First-principles data

According to OFR2, CrAu3 (Pm-3m) (remark: not the ground state) has a formation energy of 0.04 eV per atom. According to PET-MAD-S 1.6 (machine-learned potential), half-Heusler ScPtSb ((110) plane strained biaxially by -1%) has an energy relative to the unstrained cell of 3.019 meV/atom and a mean in-plane stress, positive in tension of -2.245 GPa. According to r2SCAN+rVV10, Cu3In (I4/mmm) has a formation energy of 0.00 eV per atom. At the optB86b-vdW level, W₂RhNi (Pmm2) shows a density of states within about 0.2 eV of the Fermi level of 0.681 states/eV per atom and a mean Fermi velocity of 4.302 10⁵ m/s.